WC predicts that VZr₃ [Fm-3m] (remark: doubtful: it includes the strain energy of another functional's geometry) has a ΔE_mix vs. Im-3m V and Im-3m Zr of 124.1 meV atom⁻¹.